HfZrC2 [R-3m], (10-14) surface, slab: large by r2SCAN → meta-GGA (r2SCAN) adsorption energy for *F -0.91 eV
Ni2IrPt [R-3m], (0001) surface by r2SCAN → meta-GGA (r2SCAN) adsorption energy for *F -1.24 eV